Simulation summary

crystal; space group; system; theory; remark; highest-frequency Γ mode without LO–TO splitting [cm⁻¹]
KNaTl2I4; P2/m; -3% uniaxial strain along [100]; PBEsol; without LO-TO splitting; 128